Compound, Case, Method, Remark, Result
Ge, "arsenic–hydrogen defect pair (As(Ge)–H(i)), at the measured lattice, charge 0, atom: As with 4 Ge at 2.47 to 3.05 Å, part of the defect", r2SCAN ΔSCF, such values missed their lab check; one k-point can split like atoms by about 0.3 eV, As 3d core-level binding energy shift relative to substitutional As on the Ge site in charge state +1 -0.88 eV; As 3d initial-state CLS vs. As_Ge (q = +1) -0.93 eV; final-state component of the As 3d CLS (vs. As_Ge with q = +1) 0.05 eV
amorphous In-Ga oxide (In:Ga = 1:1), "O atom (bonded to 3 In; 3.05 Å from the defect) at an O vacancy holding two H (charge 0; as two H on metals; the missing O was bonded to 1 In and 2 Ga; nearest metals Ga at 1.9 Å, Ga at 2.0 Å, In at 2.2 Å, In at 3.5 Å and Ga at 3.7 Å)", r2SCAN, such values missed their lab check; a learned potential made the glass, ¹⁷O quadrupolar coupling constant C_Q 4.50 MHz; η (EFG) 0.63
gaseous BeCl, name: beryllium monochloride, ωB97X-D3(BJ), -, Hirshfeld atomic charge of Be 0.21 e; Hirshfeld atomic charge of Cl -0.21 e; Hirshfeld spin density on Be 0.95; Hirshfeld spin density on Cl 0.05
α-cristobalite SiO2(101) surface with 4.9 single silanol groups per nm², "band of the Si-O stretch of OH bonded to Si (mixed with the motion of the slab's own bonds; bend of OH bonded to Si; the highest in wavenumber of 3 such; one mode per cell) at the reacting site after the step O-H* + Si(nPr)(OMe)3 → O-Si(nPr)(OMe)2* + MeOH, cell area 1.6 nm²", PBEsol, "not checked against measurements; the product may have lower forms; rough, from few k-points", total in-plane IR intensity per cell (both components added) 42 km/mol
atomic N adsorbed on bare anatase TiO2(101), coverage 0.86 per nm², r2SCAN+rVV10, -, "energy cost of deforming the surface to its adsorbed geometry 1.14 eV; adsorbate-slab interaction energy, excluding deformation energies -2.80 eV; E_c^nl contribution to E_ads -0.09 eV; ΔZPE_ads 0.09 eV; highest-frequency harmonic mode of the adsorbate 1137 1/cm"
bare wurtzite ZnO(10-10), "top Zn atom (originally bonded to 3 O) carrying 2 Me2amd (the surface has 2 H on its O atoms; Me2amd = N,N'-dimethylacetamidinate), 1.34 nm² cell", r2SCAN+rVV10, a state may be metastable; crowded by its periodic images, atomic charge of Zn from Bader analysis 1.25 e; total Bader charge of the ligands -1.08 e; Zn atom outward displacement 1.68 Å; shortest Zn–surface bond length 2.01 Å; number of bonds anchoring the zinc atom to the surface that remain 2
amorphous In2O3, "In atom (with a share of the trapped electrons; neighbours O at 2.18, 2.20, 2.25 and 2.29 Å; nearest metal In at 2.93 Å; 4.2 Å from the defect) at interstitial H (charge -1; as a hydroxyl; nearest metals In at 2.6 Å, In at 2.7 Å, In at 3.0 Å, In at 3.2 Å and In at 3.2 Å)", r2SCAN ΔSCF, "not checked against measurements; a learned potential made the glass; it may ionize in a larger cell; metals trap two of the electrons, and in HSE06 such forms are almost never as stable as charge +1; includes a lasting rearrangement of the glass; without the cell's charged background, about 0.2 eV higher per unit of positive charge", core-electron binding energy shift ΔCEBE of In 3d from the In mean in the defect-free film -0.24 eV
Wulff-shaped particle of θ (C2/m) Al2O3, "bare, from bulk and surface energies alone", r2SCAN+rVV10, this method missed its lab check, "equivalent sphere diameter below which it is more stable than the α (corundum, R-3c) phase (at that phase's density) 3.7 nm"